Simulation summary

CrBSe3 (space group P6_3/m, No. 176) by DFT-PBE → volume 20 Å³/atom